Simulation summary

| Formula | Symmetry | System | Functional | Mean density of states in a window of roughly ±0.4 eV centred on EF [states/eV per atom] |
|---|---|---|---|---|
| monoclinic Au2 Ir3 La4 Rh1 | Cm, monoclinic | - | BLYP | 0.614 |
| cubic Bi1 Zr1 | P213, cubic | neutral vacancy on the Bi sublattice, 32 atoms per supercell | HSE06 | 0.472 |